Relaxed structures from a DFT study of the reaction N-H* + WF6 → N-WF5* + HF (first ligand exchange) on TiN(111), with a full layer of NH in the places of the next N

They can include metastable forms and reference structures, such as a clean host or a free molecule. Learned potentials proposed many of the starting structures, and made any amorphous part.

A slab (F6H12N48O12Ti48W), relaxed in r2SCAN+rVV10 with the first 48 atoms held:
127
Lattice="10.3475 0 0 -5.1737 8.9612 0 0 0 27.5" pbc="T T F"
O 1.725 0 6
O 6.898 0 6
O -0.862 1.494 6
O 4.311 1.494 6
O 1.725 2.987 6
O 6.898 2.987 6
O -0.862 4.481 6
O 4.311 4.481 6
O -3.449 5.974 6
O 1.725 5.974 6
O -0.862 7.468 6
O 4.312 7.468 6
Ti 3.449 0 6.95
Ti 8.623 0 6.95
Ti 0.862 1.494 6.95
Ti 6.036 1.494 6.95
Ti -1.725 2.987 6.95
Ti 3.449 2.987 6.95
Ti 0.862 4.481 6.95
Ti 6.036 4.481 6.95
Ti -1.725 5.974 6.95
Ti 3.449 5.974 6.95
Ti -4.311 7.468 6.95
Ti 0.862 7.468 6.95
N 0 0 8.169
N 5.174 0 8.169
N 2.587 1.494 8.169
N 7.761 1.494 8.169
N 0 2.987 8.169
N 5.174 2.987 8.169
N -2.587 4.481 8.169
N 2.587 4.481 8.169
N 0 5.974 8.169
N 5.174 5.974 8.169
N -2.587 7.468 8.169
N 2.587 7.468 8.169
Ti 1.725 0 9.389
Ti 6.898 0 9.389
Ti -0.862 1.494 9.389
Ti 4.311 1.494 9.389
Ti 1.725 2.987 9.389
Ti 6.898 2.987 9.389
Ti -0.862 4.481 9.389
Ti 4.311 4.481 9.389
Ti -3.449 5.974 9.389
Ti 1.725 5.974 9.389
Ti -0.862 7.468 9.389
Ti 4.312 7.468 9.389
N 3.448 0 10.611
N 8.624 0.002 10.607
N 0.864 1.495 10.611
N 6.036 1.494 10.609
N -1.724 2.989 10.611
N 3.45 2.986 10.611
N 0.862 4.48 10.61
N 6.037 4.48 10.61
N -1.725 5.974 10.611
N 3.45 5.973 10.609
N -4.31 7.468 10.609
N 0.861 7.468 10.607
Ti 0.002 0.001 11.827
Ti 5.173 0.002 11.828
Ti 2.588 1.494 11.836
Ti 7.761 1.496 11.827
Ti 0.001 2.989 11.835
Ti 5.177 2.986 11.833
Ti -2.587 4.482 11.835
Ti 2.587 4.48 11.83
Ti -0.001 5.975 11.829
Ti 5.177 5.973 11.828
Ti -2.59 7.469 11.835
Ti 2.587 7.47 11.819
N 6.897 0.003 13.042
N -0.861 1.495 13.048
N 4.313 4.48 13.048
N 1.724 5.973 13.042
N -0.864 7.469 13.048
N 4.314 7.467 13.041
N 1.724 0 13.056
N 4.312 1.494 13.055
N 1.724 2.987 13.056
N 6.898 2.987 13.055
N -0.862 4.481 13.055
N -3.449 5.975 13.056
Ti 3.457 -0.001 14.296
Ti 8.623 0.003 14.27
Ti 0.863 1.488 14.296
Ti 6.035 1.495 14.298
Ti 3.445 2.992 14.297
Ti 8.617 2.985 14.296
Ti 0.86 4.479 14.302
Ti 6.032 4.488 14.296
Ti -1.719 5.973 14.295
Ti 3.447 5.98 14.275
Ti -4.309 7.47 14.299
Ti 0.867 7.467 14.273
N 2.586 4.486 15.349
N 2.588 7.469 15.316
N 2.588 1.493 15.354
N 7.762 1.489 15.352
N -0.003 2.984 15.354
N 5.171 2.992 15.356
N 7.759 4.481 15.354
N 0.005 5.976 15.35
N 5.168 5.978 15.352
N -2.582 7.468 15.356
N 0.006 8.958 15.353
N 5.169 8.959 15.352
H 2.597 7.492 16.328
H 7.792 1.411 16.365
H 2.589 1.492 16.369
H -0.004 2.984 16.37
H 5.172 2.991 16.371
H 7.759 4.48 16.37
H 2.623 4.569 16.362
H 5.084 5.986 16.365
H 0.059 6.05 16.363
H -2.58 7.467 16.372
H 0.056 8.889 16.366
H 5.082 8.946 16.364
F 3.298 6.056 18.092
F 1.028 7.377 18.096
F 3.302 8.681 18.115
W 2.539 7.358 19.233
F 1.761 6.015 20.244
F 4.077 7.342 20.266
F 1.77 8.683 20.273

A slab (F6H12N48O12Ti48W, net moment 0.7 μB), relaxed in r2SCAN+rVV10 with the first 48 atoms held:
127
Lattice="10.3475 0 0 -5.1737 8.9612 0 0 0 27.5" pbc="T T F"
O 1.725 0 6
O 6.898 0 6
O -0.862 1.494 6
O 4.311 1.494 6
O 1.725 2.987 6
O 6.898 2.987 6
O -0.862 4.481 6
O 4.311 4.481 6
O -3.449 5.974 6
O 1.725 5.974 6
O -0.862 7.468 6
O 4.312 7.468 6
Ti 3.449 0 6.95
Ti 8.623 0 6.95
Ti 0.862 1.494 6.95
Ti 6.036 1.494 6.95
Ti -1.725 2.987 6.95
Ti 3.449 2.987 6.95
Ti 0.862 4.481 6.95
Ti 6.036 4.481 6.95
Ti -1.725 5.974 6.95
Ti 3.449 5.974 6.95
Ti -4.311 7.468 6.95
Ti 0.862 7.468 6.95
N 0 0 8.169
N 5.174 0 8.169
N 2.587 1.494 8.169
N 7.761 1.494 8.169
N 0 2.987 8.169
N 5.174 2.987 8.169
N -2.587 4.481 8.169
N 2.587 4.481 8.169
N 0 5.974 8.169
N 5.174 5.974 8.169
N -2.587 7.468 8.169
N 2.587 7.468 8.169
Ti 1.725 0 9.389
Ti 6.898 0 9.389
Ti -0.862 1.494 9.389
Ti 4.311 1.494 9.389
Ti 1.725 2.987 9.389
Ti 6.898 2.987 9.389
Ti -0.862 4.481 9.389
Ti 4.311 4.481 9.389
Ti -3.449 5.974 9.389
Ti 1.725 5.974 9.389
Ti -0.862 7.468 9.389
Ti 4.312 7.468 9.389
N 3.448 0.001 10.612
N 8.624 0.003 10.607
N 0.864 1.496 10.611
N 6.036 1.495 10.61
N -1.724 2.989 10.611
N 3.45 2.986 10.612
N 0.862 4.48 10.611
N 6.037 4.48 10.611
N -1.726 5.974 10.611
N 3.451 5.973 10.607
N -4.31 7.468 10.61
N 0.86 7.468 10.607
Ti 0.002 0.002 11.828
Ti 5.173 0.002 11.828
Ti 2.588 1.494 11.838
Ti 7.762 1.497 11.827
Ti 0.002 2.991 11.836
Ti 5.176 2.985 11.836
Ti -2.586 4.482 11.838
Ti 2.588 4.48 11.828
Ti -0.001 5.975 11.828
Ti 5.176 5.974 11.828
Ti -2.59 7.469 11.836
Ti 2.588 7.469 11.816
N 6.897 0.003 13.039
N -0.861 1.496 13.048
N 4.313 4.479 13.048
N 1.724 5.972 13.039
N -0.865 7.468 13.048
N 4.315 7.468 13.039
N 1.724 0 13.057
N 4.312 1.494 13.057
N 1.725 2.988 13.056
N 6.898 2.987 13.057
N -0.861 4.481 13.056
N -3.45 5.975 13.057
Ti 3.459 0.003 14.299
Ti 8.622 -0.001 14.268
Ti 0.861 1.486 14.299
Ti 6.035 1.497 14.302
Ti 3.444 2.994 14.3
Ti 8.617 2.982 14.299
Ti 0.861 4.478 14.303
Ti 6.033 4.49 14.299
Ti -1.716 5.973 14.299
Ti 3.447 5.979 14.271
Ti -4.307 7.469 14.303
Ti 0.867 7.468 14.271
N 2.587 4.487 15.35
N 0.006 5.977 15.35
N 2.587 7.468 15.308
N 2.587 1.494 15.355
N 7.761 1.487 15.351
N -0.003 2.982 15.356
N 5.171 2.993 15.356
N -2.587 4.481 15.355
N 5.168 5.979 15.351
N -2.58 7.468 15.356
N 0.007 8.958 15.351
N 5.168 8.958 15.351
H 2.597 7.488 16.321
H 7.803 1.387 16.362
H 2.587 1.495 16.37
H -0.001 2.985 16.372
H 5.172 2.992 16.372
H -2.586 4.482 16.37
H 2.63 4.592 16.361
H 5.062 5.99 16.363
H 0.075 6.067 16.361
H -2.581 7.468 16.372
H 0.07 8.873 16.363
H 5.059 8.944 16.362
F 3.327 6.069 18.021
F 1.02 7.409 18.022
F 3.343 8.752 18.024
W 2.565 7.411 19.135
F 1.776 6.053 20.129
F 4.14 7.394 20.113
F 1.772 8.772 20.114

A slab (F6H12N48O12Ti48W), relaxed in r2SCAN+rVV10 with the first 48 atoms held:
127
Lattice="10.3475 0 0 -5.1737 8.9612 0 0 0 27.5" pbc="T T F"
O 1.725 0 6
O 6.898 0 6
O -0.862 1.494 6
O 4.312 1.494 6
O 1.725 2.987 6
O 6.898 2.987 6
O -0.862 4.481 6
O 4.312 4.481 6
O -3.449 5.974 6
O 1.725 5.974 6
O -0.862 7.468 6
O 4.312 7.468 6
Ti 3.449 0 6.95
Ti 8.623 0 6.95
Ti 0.862 1.494 6.95
Ti 6.036 1.494 6.95
Ti -1.725 2.987 6.95
Ti 3.449 2.987 6.95
Ti 0.862 4.481 6.95
Ti 6.036 4.481 6.95
Ti -1.725 5.974 6.95
Ti 3.449 5.974 6.95
Ti -4.312 7.468 6.95
Ti 0.862 7.468 6.95
N 0 0 8.17
N 5.174 0 8.17
N 2.587 1.494 8.17
N 7.761 1.494 8.17
N 0 2.987 8.17
N 5.174 2.987 8.17
N -2.587 4.481 8.17
N 2.587 4.481 8.17
N 0 5.974 8.17
N 5.174 5.974 8.17
N -2.587 7.468 8.17
N 2.587 7.468 8.17
Ti 1.725 0 9.389
Ti 6.898 0 9.389
Ti -0.862 1.494 9.389
Ti 4.312 1.494 9.389
Ti 1.725 2.987 9.389
Ti 6.898 2.987 9.389
Ti -0.862 4.481 9.389
Ti 4.312 4.481 9.389
Ti -3.449 5.974 9.389
Ti 1.725 5.974 9.389
Ti -0.862 7.468 9.389
Ti 4.312 7.468 9.389
N 3.449 0 10.611
N 8.624 0.002 10.61
N 0.863 1.494 10.611
N 6.037 1.494 10.611
N -1.724 2.988 10.612
N 3.451 2.986 10.61
N 0.862 4.481 10.609
N 6.036 4.481 10.611
N -1.726 5.975 10.61
N 3.45 5.975 10.609
N -4.311 7.469 10.611
N 0.862 7.469 10.609
Ti 0.001 0.003 11.834
Ti 5.174 0.001 11.832
Ti 2.589 1.493 11.834
Ti 7.763 1.496 11.834
Ti 0.001 2.989 11.832
Ti 5.175 2.986 11.834
Ti -2.588 4.482 11.834
Ti 2.588 4.481 11.826
Ti 0 5.975 11.826
Ti 5.175 5.975 11.832
Ti -2.588 7.468 11.834
Ti 2.588 7.47 11.826
N 6.899 0.002 13.048
N 1.725 2.987 13.049
N -0.863 4.481 13.049
N 4.312 4.48 13.049
N 1.725 5.974 13.041
N -0.863 7.468 13.048
N 4.313 7.469 13.049
N 1.725 0 13.055
N -0.861 1.495 13.055
N 4.312 1.493 13.054
N 6.899 2.987 13.056
N -3.45 5.974 13.055
Ti 3.451 0.005 14.297
Ti 0.859 1.494 14.297
Ti 6.033 1.495 14.297
Ti -1.722 2.984 14.298
Ti 3.447 2.994 14.29
Ti 0.864 4.483 14.282
Ti 6.039 4.485 14.297
Ti -1.717 5.975 14.29
Ti 3.449 5.976 14.281
Ti -4.308 7.466 14.297
Ti 0.863 7.468 14.28
Ti 3.447 8.957 14.291
N 2.587 4.483 15.339
N 0.003 5.975 15.34
N 2.586 7.467 15.339
N 2.586 1.497 15.355
N 7.759 1.491 15.356
N 0.002 2.989 15.353
N 5.173 2.991 15.355
N -2.583 4.481 15.355
N 5.172 5.975 15.353
N -2.583 7.468 15.355
N 0.001 8.96 15.352
N 5.173 8.959 15.354
H 2.587 1.511 16.37
H 7.762 1.472 16.371
H 5.158 2.998 16.37
H 0.047 3.067 16.365
H -2.571 4.491 16.37
H 2.567 4.523 16.354
H 0.047 5.98 16.355
H 5.083 5.974 16.365
H 2.56 7.431 16.354
H -2.571 7.458 16.371
H 0.043 8.888 16.365
H 5.16 8.955 16.369
F 0.973 4.659 18.073
F 3.246 5.964 18.07
F 0.979 7.278 18.072
W 1.735 5.967 19.205
F 2.506 4.628 20.229
F 0.197 5.971 20.239
F 2.508 7.302 20.233

A slab (F6H12N48O12Ti48W, net moment 0.7 μB), relaxed in r2SCAN+rVV10 with the first 48 atoms held:
127
Lattice="10.3475 0 0 -5.1737 8.9612 0 0 0 27.5" pbc="T T F"
O 1.725 0 6
O 6.898 0 6
O -0.862 1.494 6
O 4.312 1.494 6
O 1.725 2.987 6
O 6.898 2.987 6
O -0.862 4.481 6
O 4.312 4.481 6
O -3.449 5.974 6
O 1.725 5.974 6
O -0.862 7.468 6
O 4.312 7.468 6
Ti 3.449 0 6.95
Ti 8.623 0 6.95
Ti 0.862 1.494 6.95
Ti 6.036 1.494 6.95
Ti -1.725 2.987 6.95
Ti 3.449 2.987 6.95
Ti 0.862 4.481 6.95
Ti 6.036 4.481 6.95
Ti -1.725 5.974 6.95
Ti 3.449 5.974 6.95
Ti -4.312 7.468 6.95
Ti 0.862 7.468 6.95
N 0 0 8.17
N 5.174 0 8.17
N 2.587 1.494 8.17
N 7.761 1.494 8.17
N 0 2.987 8.17
N 5.174 2.987 8.17
N -2.587 4.481 8.17
N 2.587 4.481 8.17
N 0 5.974 8.17
N 5.174 5.974 8.17
N -2.587 7.468 8.17
N 2.587 7.468 8.17
Ti 1.725 0 9.389
Ti 6.898 0 9.389
Ti -0.862 1.494 9.389
Ti 4.312 1.494 9.389
Ti 1.725 2.987 9.389
Ti 6.898 2.987 9.389
Ti -0.862 4.481 9.389
Ti 4.312 4.481 9.389
Ti -3.449 5.974 9.389
Ti 1.725 5.974 9.389
Ti -0.862 7.468 9.389
Ti 4.312 7.468 9.389
N 3.449 0 10.611
N 8.624 0.003 10.611
N 0.863 1.494 10.612
N 6.037 1.494 10.611
N -1.724 2.988 10.611
N 3.451 2.986 10.61
N 0.862 4.48 10.608
N 6.036 4.481 10.612
N -1.726 5.975 10.611
N 3.451 5.975 10.609
N -4.311 7.469 10.611
N 0.862 7.469 10.608
Ti 0.001 0.003 11.834
Ti 5.174 0.001 11.831
Ti 2.59 1.493 11.834
Ti 7.763 1.496 11.834
Ti 0.001 2.989 11.831
Ti 5.176 2.986 11.834
Ti 2.588 4.48 11.824
Ti 7.759 4.482 11.834
Ti -0.001 5.975 11.824
Ti 5.175 5.975 11.831
Ti -2.589 7.469 11.834
Ti 2.589 7.471 11.824
N 6.899 0.002 13.048
N 1.725 2.987 13.048
N -0.863 4.481 13.048
N 4.313 4.48 13.048
N 1.725 5.974 13.038
N -0.863 7.469 13.047
N 4.313 7.469 13.048
N 1.725 0.001 13.056
N -0.862 1.495 13.055
N 4.312 1.493 13.055
N 6.899 2.988 13.056
N -3.45 5.974 13.055
Ti 3.452 0.005 14.3
Ti 0.859 1.495 14.299
Ti 6.032 1.495 14.298
Ti -1.722 2.984 14.299
Ti 3.446 2.996 14.293
Ti 0.864 4.483 14.283
Ti 6.039 4.485 14.3
Ti -1.717 5.975 14.291
Ti 3.449 5.976 14.28
Ti -4.308 7.466 14.299
Ti 0.863 7.468 14.28
Ti 3.446 8.956 14.294
N 2.586 4.484 15.336
N 0.002 5.975 15.335
N 2.586 7.466 15.337
N 2.585 1.498 15.355
N 7.759 1.491 15.355
N 0.002 2.99 15.351
N 5.172 2.992 15.355
N -2.582 4.481 15.355
N 5.172 5.975 15.352
N -2.582 7.468 15.355
N 0.001 8.96 15.352
N 5.172 8.958 15.355
H 0.058 5.981 16.35
H 2.587 1.518 16.37
H 7.761 1.473 16.37
H 5.155 2.998 16.371
H 0.055 3.083 16.363
H -2.566 4.493 16.37
H 2.563 4.541 16.351
H 5.071 5.975 16.364
H 2.557 7.409 16.352
H -2.564 7.455 16.37
H 0.052 8.871 16.364
H 5.157 8.954 16.371
F 0.939 4.645 17.992
F 3.186 5.961 18.007
F 0.93 7.262 18
W 1.669 5.951 19.165
F 2.39 4.555 20.147
F 2.391 7.337 20.161
F 0.168 5.948 20.262

A slab (F5H11N48O12Ti48W), relaxed in r2SCAN+rVV10 with the first 48 atoms held:
125
Lattice="10.3475 0 0 -5.1737 8.9612 0 0 0 27.5" pbc="T T F"
O 1.725 0 6
O 6.898 0 6
O -0.862 1.494 6
O 4.311 1.494 6
O 1.725 2.987 6
O 6.898 2.987 6
O -0.862 4.481 6
O 4.311 4.481 6
O -3.449 5.974 6
O 1.725 5.974 6
O -0.862 7.468 6
O 4.312 7.468 6
Ti 3.449 0 6.95
Ti 8.623 0 6.95
Ti 0.862 1.494 6.95
Ti 6.036 1.494 6.95
Ti -1.725 2.987 6.95
Ti 3.449 2.987 6.95
Ti 0.862 4.481 6.95
Ti 6.036 4.481 6.95
Ti -1.725 5.974 6.95
Ti 3.449 5.974 6.95
Ti -4.311 7.468 6.95
Ti 0.862 7.468 6.95
N 0 0 8.169
N 5.174 0 8.169
N 2.587 1.494 8.169
N 7.761 1.494 8.169
N 0 2.987 8.169
N 5.174 2.987 8.169
N -2.587 4.481 8.169
N 2.587 4.481 8.169
N 0 5.974 8.169
N 5.174 5.974 8.169
N -2.587 7.468 8.169
N 2.587 7.468 8.169
Ti 1.725 0 9.389
Ti 6.898 0 9.389
Ti -0.862 1.494 9.389
Ti 4.311 1.494 9.389
Ti 1.725 2.987 9.389
Ti 6.898 2.987 9.389
Ti -0.862 4.481 9.389
Ti 4.311 4.481 9.389
Ti -3.449 5.974 9.389
Ti 1.725 5.974 9.389
Ti -0.862 7.468 9.389
Ti 4.312 7.468 9.389
N 0.861 1.49 10.61
N 6.033 1.498 10.61
N 3.448 2.991 10.61
N 8.62 2.984 10.61
N 0.861 4.478 10.61
N 6.033 4.484 10.61
N -1.721 5.974 10.61
N 3.448 5.978 10.613
N -4.307 7.467 10.611
N 0.866 7.469 10.613
N -1.72 8.96 10.61
N 3.448 8.959 10.613
Ti 5.183 0 11.838
Ti 2.59 1.492 11.819
Ti 7.755 1.485 11.836
Ti -0.003 2.982 11.825
Ti 5.172 2.994 11.829
Ti 2.584 4.489 11.837
Ti 7.758 4.482 11.819
Ti 0.009 5.976 11.836
Ti 5.169 5.981 11.838
Ti -2.58 7.469 11.829
Ti 2.588 7.469 11.842
Ti 5.169 8.952 11.836
N 1.728 -0.001 13.044
N 4.312 1.493 13.047
N 1.725 2.987 13.042
N 6.896 2.989 13.045
N -0.863 4.479 13.041
N 6.897 5.974 13.046
N 9.478 1.482 13.051
N 4.307 4.492 13.055
N 1.729 5.982 13.06
N -0.85 7.469 13.054
N 4.303 7.468 13.063
N 1.729 8.954 13.063
Ti 8.636 0.025 14.294
Ti 0.869 1.494 14.281
Ti 6.036 1.494 14.282
Ti -1.727 2.99 14.283
Ti 3.45 2.987 14.283
Ti 0.864 4.482 14.289
Ti 6.032 4.483 14.292
Ti -1.726 5.972 14.281
Ti 3.459 5.962 14.292
Ti -4.312 7.468 14.283
Ti 0.844 7.47 14.292
Ti -1.721 8.959 14.293
N 0.017 0.015 15.319
N 2.587 1.493 15.346
N 7.766 1.514 15.328
N 0.001 2.987 15.34
N 5.172 2.987 15.35
N -2.588 4.481 15.346
N 2.577 4.462 15.326
N -0.015 5.956 15.317
N -2.586 7.465 15.348
N 5.168 0.006 15.352
N 5.182 5.975 15.352
N 2.583 7.457 15.633
H 7.712 1.485 16.342
H 2.631 4.496 16.34
H -0.002 6.008 16.332
H 5.181 8.927 16.333
H 5.193 0.025 16.367
H 2.586 1.499 16.361
H 0.001 2.986 16.355
H 5.172 2.978 16.366
H -2.583 4.483 16.362
H 5.171 5.976 16.368
H -2.592 7.458 16.363
W 2.584 7.46 17.501
F 7.124 0.261 17.685
F 3.187 5.69 17.719
F 0.818 6.858 17.738
F 4.365 8.023 17.711
F 2.595 7.492 19.417

A slab (F5H11N48O12Ti48W), relaxed in r2SCAN+rVV10 with the first 48 atoms held:
125
Lattice="10.3475 0 0 -5.1737 8.9612 0 0 0 27.5" pbc="T T F"
O 1.725 0 6
O 6.898 0 6
O -0.862 1.494 6
O 4.312 1.494 6
O 1.725 2.987 6
O 6.898 2.987 6
O -0.862 4.481 6
O 4.312 4.481 6
O -3.449 5.974 6
O 1.725 5.974 6
O -0.862 7.468 6
O 4.312 7.468 6
Ti 3.449 0 6.95
Ti 8.623 0 6.95
Ti 0.862 1.494 6.95
Ti 6.036 1.494 6.95
Ti -1.725 2.987 6.95
Ti 3.449 2.987 6.95
Ti 0.862 4.481 6.95
Ti 6.036 4.481 6.95
Ti -1.725 5.974 6.95
Ti 3.449 5.974 6.95
Ti -4.312 7.468 6.95
Ti 0.862 7.468 6.95
N 0 0 8.17
N 5.174 0 8.17
N 2.587 1.494 8.17
N 7.761 1.494 8.17
N 0 2.987 8.17
N 5.174 2.987 8.17
N -2.587 4.481 8.17
N 2.587 4.481 8.17
N 0 5.974 8.17
N 5.174 5.974 8.17
N -2.587 7.468 8.17
N 2.587 7.468 8.17
Ti 1.725 0 9.389
Ti 6.898 0 9.389
Ti -0.862 1.494 9.389
Ti 4.312 1.494 9.389
Ti 1.725 2.987 9.389
Ti 6.898 2.987 9.389
Ti -0.862 4.481 9.389
Ti 4.312 4.481 9.389
Ti -3.449 5.974 9.389
Ti 1.725 5.974 9.389
Ti -0.862 7.468 9.389
Ti 4.312 7.468 9.389
N 3.453 0.001 10.611
N 0.86 1.491 10.61
N 6.035 1.497 10.611
N 3.448 2.991 10.61
N 8.621 2.984 10.611
N 0.86 4.477 10.612
N 6.035 4.485 10.61
N -1.719 5.975 10.61
N 3.448 5.978 10.614
N -4.307 7.468 10.611
N 0.866 7.467 10.612
N 3.448 8.958 10.613
Ti 5.185 -0.001 11.837
Ti 2.584 1.497 11.82
Ti 7.759 1.486 11.837
Ti -0.003 2.981 11.832
Ti 5.171 2.994 11.827
Ti -2.584 4.481 11.82
Ti 2.582 4.489 11.839
Ti 0.011 5.975 11.839
Ti 5.169 5.983 11.837
Ti -2.58 7.467 11.828
Ti 2.587 7.469 11.841
Ti 5.169 8.956 11.837
N 1.724 0 13.044
N 4.311 1.496 13.042
N 1.723 2.986 13.048
N 6.899 2.986 13.044
N -0.863 4.479 13.047
N -3.446 5.975 13.043
N 9.48 1.483 13.055
N 4.304 4.492 13.053
N 1.729 5.982 13.063
N -0.849 7.467 13.053
N 4.303 7.467 13.061
N 1.729 8.955 13.061
Ti 3.449 0.005 14.281
Ti 8.632 0.015 14.287
Ti 0.862 1.494 14.289
Ti 6.039 1.494 14.287
Ti -1.724 2.986 14.289
Ti 3.449 2.99 14.289
Ti 0.861 4.479 14.28
Ti 6.041 4.484 14.281
Ti -1.722 5.975 14.29
Ti 3.458 5.954 14.296
Ti -4.311 7.472 14.288
Ti 0.841 7.464 14.294
N 5.156 0.014 15.313
N 2.588 1.495 15.346
N 7.752 1.507 15.341
N 5.176 2.989 15.343
N -2.586 4.481 15.347
N 2.591 4.467 15.342
N -0.012 5.97 15.344
N 5.196 5.965 15.313
N -2.585 7.471 15.344
N -5.159 8.96 15.343
N -0.001 2.986 15.352
N 2.59 7.476 15.635
H 5.163 5.987 16.328
H 0.018 8.951 16.328
H 10.316 0.031 16.357
H 2.587 1.489 16.362
H 7.805 1.479 16.355
H 0.002 2.993 16.368
H 5.182 2.988 16.358
H 2.529 4.487 16.356
H 7.757 4.476 16.362
H 0.033 5.929 16.358
H -2.586 7.478 16.36
W 2.588 7.469 17.503
F 8.679 0.142 17.701
F 1.67 5.834 17.67
F 4.222 6.573 17.743
F 0.971 8.395 17.745
F 2.578 7.452 19.418

A slab (F5H11N48O12Ti48W, net moment 0.7 μB), relaxed in r2SCAN+rVV10 with the first 48 atoms held:
125
Lattice="10.3475 0 0 -5.1737 8.9612 0 0 0 27.5" pbc="T T F"
O 1.725 0 6
O 6.898 0 6
O -0.862 1.494 6
O 4.311 1.494 6
O 1.725 2.987 6
O 6.898 2.987 6
O -0.862 4.481 6
O 4.311 4.481 6
O -3.449 5.974 6
O 1.725 5.974 6
O -0.862 7.468 6
O 4.312 7.468 6
Ti 3.449 0 6.95
Ti 8.623 0 6.95
Ti 0.862 1.494 6.95
Ti 6.036 1.494 6.95
Ti -1.725 2.987 6.95
Ti 3.449 2.987 6.95
Ti 0.862 4.481 6.95
Ti 6.036 4.481 6.95
Ti -1.725 5.974 6.95
Ti 3.449 5.974 6.95
Ti -4.311 7.468 6.95
Ti 0.862 7.468 6.95
N 0 0 8.169
N 5.174 0 8.169
N 2.587 1.494 8.169
N 7.761 1.494 8.169
N 0 2.987 8.169
N 5.174 2.987 8.169
N -2.587 4.481 8.169
N 2.587 4.481 8.169
N 0 5.974 8.169
N 5.174 5.974 8.169
N -2.587 7.468 8.169
N 2.587 7.468 8.169
Ti 1.725 0 9.389
Ti 6.898 0 9.389
Ti -0.862 1.494 9.389
Ti 4.311 1.494 9.389
Ti 1.725 2.987 9.389
Ti 6.898 2.987 9.389
Ti -0.862 4.481 9.389
Ti 4.311 4.481 9.389
Ti -3.449 5.974 9.389
Ti 1.725 5.974 9.389
Ti -0.862 7.468 9.389
Ti 4.312 7.468 9.389
N 3.454 0.002 10.611
N 0.863 1.491 10.611
N 6.034 1.498 10.612
N 3.451 2.995 10.607
N 8.62 2.984 10.61
N 0.856 4.478 10.606
N 6.035 4.484 10.609
N -1.726 5.975 10.614
N 3.447 5.977 10.612
N -4.305 7.469 10.611
N 0.863 7.469 10.611
N 3.452 8.955 10.611
Ti 2.6 1.508 11.809
Ti 7.768 1.474 11.822
Ti -0.006 2.983 11.836
Ti 5.172 3 11.836
Ti 2.57 4.484 11.822
Ti 7.758 4.471 11.818
Ti 0.007 5.978 11.835
Ti 5.179 5.986 11.825
Ti -2.584 7.482 11.826
Ti 2.577 7.475 11.828
Ti 0.009 8.958 11.847
Ti 5.175 8.956 11.84
N 4.307 1.491 13.046
N 1.725 2.979 13.045
N 6.889 3.004 13.043
N -0.862 4.483 13.043
N 4.311 4.479 13.044
N 6.896 5.976 13.045
N -3.453 8.95 13.044
N 9.475 1.489 13.051
N 1.734 5.98 13.053
N -0.839 7.466 13.057
N 4.304 7.476 13.05
N 1.73 8.955 13.063
Ti 3.484 5.906 14.24
Ti 8.617 0.049 14.282
Ti 0.857 1.479 14.281
Ti 6.031 1.5 14.272
Ti -1.73 3 14.283
Ti 3.434 2.966 14.29
Ti 0.865 4.471 14.292
Ti -1.71 5.974 14.267
Ti 0.869 7.461 14.315
Ti -1.718 8.951 14.285
Ti 5.999 4.534 14.39
Ti 6.003 7.416 14.379
N 0.003 0.01 15.345
N 5.175 0.006 15.337
N 2.585 1.482 15.348
N 7.763 1.527 15.321
N -0.003 2.983 15.339
N -2.582 4.484 15.349
N 2.578 4.462 15.327
N -0.004 5.951 15.327
N 5.15 5.988 15.277
N -2.572 7.467 15.346
N 5.168 2.973 15.352
N 2.612 7.525 15.7
H 3.574 7.147 15.87
H 7.689 1.496 16.334
H 2.622 4.565 16.338
H -0.026 6.016 16.341
H 5.141 0.04 16.352
H 2.566 1.476 16.363
H 0.001 2.978 16.355
H 5.158 2.972 16.368
H -2.574 4.516 16.365
H -2.573 7.441 16.362
H 5.11 8.941 16.361
F 6.893 0.513 17.745
W 2.239 7.658 17.733
F 0.396 7.212 17.762
F 2.597 5.821 17.865
F 4.037 8.217 17.886
F 2.174 7.723 19.617
